First-principles data

Calculations on gas-phase abstraction from NbI₅ by atomic hydrogen to form NbI₄ and HI with r2SCAN-D4 on a saddle from the learned potential OrbMol-v2 (remark: not checked against measurements; DFT didn't confirm this saddle) yield a ΔEel(TS) vs. isolated reactants for the S = 1/2 path of -13.8 kJ/mol.

Calculations on the protolytic elimination of H₂ from RhH(CO)₄ + HCl to form RhCl(CO)₄ in the gas phase with PW6B95-D3(BJ) on a saddle from the learned potential OrbMol-v2 (remark: not checked against measurements; DFT didn't confirm this saddle) yield a singlet transition-state energy without ZPE relative to the free reactants of 134.3 kJ/mol.

Calculations on the gas-phase reaction SiCl(CH3)3 + Si(OCH3)(OSiH3)3 → Si(CH3)3(OSi(OSiH3)3) + CH3Cl (second reactant: a molecular model of a methoxy group; surface modeled: silica) with PW6B95-D3(BJ) on a saddle from the learned potential OrbMol-v2 (remark: not checked against measurements; DFT didn't confirm this saddle) yield a TS electronic energy relative to the isolated reactants (singlet surface, step 1 of 2) of 104.4 kJ/mol.

Calculations on the gas-phase ligand exchange HfF4 + Al(C2H5)3 → Hf(C2H5)F3 + Al(C2H5)2F with PBE0-D3(BJ) on a saddle from the learned potential OrbMol-v2 (remark: not checked against measurements; DFT didn't confirm this saddle) yield a TS electronic energy relative to the isolated reactants (singlet surface, step 1 of 2) of -91.1 kJ/mol.

With PBE0-D3(BJ) on a saddle from the learned potential OrbMol-v2, we obtain for the ligand-exchange pathway from Rh(CH₂CHCH₂)(CO)₂ + Zn(C₂H₅)₂ to Rh(C₂H₅)(CO)₂ + Zn(CH₂CHCH₂)(C₂H₅) in the gas phase (remark: not checked against measurements; DFT didn't confirm this saddle) a singlet transition-state energy without ZPE relative to the free reactants of 9.3 kJ/mol.

With PW6B95-D3(BJ) on a saddle from the learned potential OrbMol-v2, we obtain for the gas-phase oxidative addition CoCp(CO) + CH4 → CoH(CH3)Cp(CO) (remark: not checked against measurements; DFT didn't confirm this saddle) a transition-state electronic energy relative to the separated reactants (triplet path) of 179.3 kJ/mol.

Calculations on the gas-phase oxidative addition IrCp(CO) + HI → IrHCpI(CO) with PBE0-D3(BJ) on a saddle from the learned potential OrbMol-v2 (remark: not checked against measurements; DFT didn't confirm this saddle; strong spin-orbit coupling is left out) yield a transition-state electronic energy relative to the separated reactants (triplet path) of -2.5 kJ/mol.

Calculations on the gas-phase insertion pathway from NiCl₂ + SiH₂ to Ni(SiH₂Cl)Cl with PBE0-D3(BJ) on a saddle from the learned potential OrbMol-v2 (remark: not checked against measurements; DFT didn't confirm this saddle) yield a singlet transition-state energy without ZPE relative to the free reactants of 51.7 kJ/mol.

Calculations on the gas-phase conversion of Ir(CH₂CHCH₂)(CO)₃ to Ir(SiH₃)(CO)₃ via silylation by Si₂H₆ with release of SiH₃CH₂CHCH₂ with ωB97M-V on a saddle from the learned potential OrbMol-v2 (remark: not checked against measurements; DFT didn't confirm this saddle) yield a TS electronic energy relative to the isolated reactants (singlet surface, step 1 of 2) of 71.3 kJ/mol.

With PBE0-D3(BJ) on a saddle from the learned potential OrbMol-v2, we obtain for the oxidative addition NiCl₂(g) + H₂(g) → NiH₂Cl₂(g) (remark: not checked against measurements; DFT didn't confirm this saddle) a transition-state electronic energy relative to the separated reactants (quintet path, step 1 of 2) of 492.4 kJ/mol and a transition-state electronic energy relative to the separated reactants (quintet path, step 2 of 2) of 388.5 kJ/mol.

With ωB97M-V on a saddle from the learned potential OrbMol-v2, we obtain for the ligand-exchange pathway from Zn(C₂H₅)₂ + Al(CH₃)₃ to Zn(C₂H₅)(CH₃) + Al(C₂H₅)(CH₃)₂ in the gas phase (remark: not checked against measurements; DFT didn't confirm this saddle) a singlet transition-state energy without ZPE relative to the free reactants of -51.6 kJ/mol.

With PW6B95-D3(BJ) on a saddle from the learned potential OrbMol-v2, we obtain for the ligand-exchange pathway from PtCl₂(CO)₂ + Si₂H₆ to PtHCl(CO)₂ + SiH₃SiH₂Cl in the gas phase (remark: not checked against measurements; DFT didn't confirm this saddle) a singlet transition-state energy without ZPE relative to the free reactants of 86.1 kJ/mol.

With ωB97M-V on a saddle from the learned potential OrbMol-v2, we obtain for the gas-phase insertion HfCl4 + SiF2 → Hf(SiClF2)Cl3 (remark: not checked against measurements; DFT didn't confirm this saddle) a TS electronic energy relative to the isolated reactants (singlet surface, step 2 of 2) of -20.5 kJ/mol.

With PBE0-D3(BJ) on a saddle from the learned potential OrbMol-v2, we obtain for the gas-phase abstraction RuOF4 + H → RuOF3 + HF (remark: not checked against measurements; DFT didn't confirm this saddle) a ΔEel(TS) vs. isolated reactants for the S = 1/2 path of 26.6 kJ/mol.

Calculations on the gas-phase oxidative addition Ru(C6H6) + H2 → RuH2(C6H6) with PBE0-D3(BJ) on a saddle from the learned potential OrbMol-v2 (remark: not checked against measurements; DFT didn't confirm this saddle) yield a singlet transition-state energy without ZPE relative to the free reactants of 31.1 kJ/mol and a transition-state electronic energy relative to the separated reactants (triplet path, step 1 of 2) of -9.6 kJ/mol.

Calculations on the gas-phase oxidative addition Ir(MeCp) + CH4 → IrH(MeCp)(CH3) with PBE0-D3(BJ) on a saddle from the learned potential OrbMol-v2 (remark: not checked against measurements; DFT didn't confirm this saddle; strong spin-orbit coupling is left out) yield a transition-state electronic energy relative to the separated reactants (triplet path, step 1 of 2) of 5.2 kJ/mol.